First-principles data

monoclinic HfO2 (P21/c), Nb on Hf's site next to interstitial H, charge -1, spin 1/2, about C1 symmetry, nucleus: Nb with 1 H at 1.76 Å and 7 O at 2.08 to 2.32 Å, part of the defect and with the most spin by HSE06 (remark: transition-metal guests' couplings missed their lab check; much of the isotropic part may be the PAW potential's error; the PAW potential put a test molecule's isotropic part far off; the orbital term is left out, and may be large) -> ⁹³Nb Fermi contact hyperfine coupling a_iso -316 MHz